We ran HSE06 at r2SCAN's lattice on a pair made of Al on the La site and F on the O site in hexagonal lanthanum sesquioxide (space group P-3m1, trigonal) (charge +1, at a 6-fold site of O, Cs symmetry, local vibrational mode: the 3rd highest of 4, mostly of atoms other than the defect's Al and F) (remark: its lab check passed, but had no case like this) and found that its harmonic wavenumber for a supercell of 70 lattice sites with single-k-point sampling is 664 cm^-1. When a surface Zr atom (bonded to 6 O, and to F of the adsorbate; 1.6 Å below the adsorbate-free surface's top heavy atom) beside intact adsorbed XeF2 on surface-hydroxylated m-ZrO2(-111) (4.5 OH_br/nm²) (coverage = 0.75/nm2) is calculated with HSE06 ΔSCF on r2SCAN+rVV10 geometries (remark: its lab check passed, but had no case like this; its calibration, in a metal, may not carry over; at best metastable, as a reacted form is lower; less sure for a transition metal in a compound), the Zr 3d5/2 binding energy (referenced to the vacuum level of the adsorbate-free surface, calibrated to one measured line) is 185.97 eV. We ran PBEsol with a finer k-mesh on r2SCAN+rVV10 geometries on a shorted metal-ferroelectric-metal structure of Pca2_1 Hf0.5Zr0.5O2(001) with W(110) as top and bottom electrodes (ordered-alloy slab of 8 cation planes, bcc W strained to fit the slab, abrupt single-domain approximation, all terminating cations at the upper interface exchanged for Sc with 1/2 O taken out there for each, upward polarization with respect to cubic fluorite) (remark: the same calculation in HSE06 missed its lab check; the film became distorted at an interface) and found that its electron barrier Φ_e at the interface with negative bound polarization charge is 1.19 eV, its n-type SBH (polarization into the interface) is 0.65 eV, its hole Schottky barrier height with polarization pointing away from the interface is 2.83 eV and its hole Schottky barrier height with polarization pointing toward the interface is 3.37 eV. We ran RPBE//rev-vdW-DF2 on the reaction CCHCH2CHCCHCH2CO* → CCHCH2CHCCHCHCO* + H* on Pt(111) and found that its E_TS − E_IS, with the adsorbed reactant as initial state is 0.97 eV. We ran r2SCAN with half a core hole on an O atom (neighbours Ga at 1.93 Å (which has 4 O), Zn at 1.98 Å (4 O), In at 2.27 Å (5 O), In at 2.31 Å (6 O); 2.77 Å from the defect) at an O vacancy (charge +2; the missing O was bonded to 2 In, 1 Ga and 1 Zn; nearest metals In at 1.9 Å, Ga at 2.0 Å, In at 2.6 Å, In at 2.9 Å and Zn at 3.2 Å) in amorphous 3:1:2 indium-gallium-zinc oxide (remark: such values missed their lab check; a learned potential made the glass; includes a lasting rearrangement of the glass) and found that its O K-edge onset energy relative to that of the same atom in the defect-free cell is 0.04 eV and its O K-edge XAS centroid shift vs. the same atom in the defect-free structure is -0.09 eV. When CH2CHCHCH2-precovered Ru(0001) (2.0 CH2CHCHCH2 per nm²) with adsorbed N2H4 (A = 1.02 nm²) is calculated with rev-vdW-DF2 (remark: this method missed its lab check on clean surfaces), the energy of adsorption (negative = exothermic) is -1.20 eV and the adsorption energy relative to that on the clean surface (positive = destabilized) is 0.53 eV. When the transition state for diffusion of F into the Si/Ti-terminated C54-TiSi2(131) surface (axes a < b < c, the most weakly bound atom of an adsorbed layer of 9.5 F atoms/nm² (7 per cell), with the others left on the surface, between its most stable site on the surface and that up to 2.15 Å deep) is calculated with rev-vdW-DF2 (remark: the saddle leads to a state with another adatom moved), the F z-coordinate relative to the top atoms of the clean slab (positive towards vacuum) is -1.42 angstrom, the r(F–nearest Si) is 1.82 angstrom, the r(F–nearest Ti) is 2.08 angstrom, the d(F–F) to the nearest other atom of the adlayer is 3.81 angstrom and the AIM atomic charge q_F is -0.94 e. When an O atom (bonded to 4 Al at 1.86 to 1.95 Å; 5.0 Å from the defect's centre; 5.2 Å into the amorphous Al2O3 from the interface) at an O vacancy (charge +2; 1.9 Å into the amorphous Al2O3 from the interface) in a stack of amorphous Al2O3 film on bixbyite-phase In2O3(001) is calculated with PBEsol ΔSCF on HSE06 geometries (remark: atoms' shifts narrowly missed their lab check; one small model of the interface; includes a wider rearrangement of the stack; includes this model's interface dipole), the core-level O 1s binding-energy shift (relative to the mean line inside the bixbyite In2O3 without the defect) is 2.12 eV, the initial-state part of the O 1s shift (relative to the mean line inside the bixbyite In2O3 without the defect) is 0.72 eV and the final-state (screening) part of the O 1s shift (relative to the mean line inside the bixbyite In2O3 without the defect) is 1.40 eV.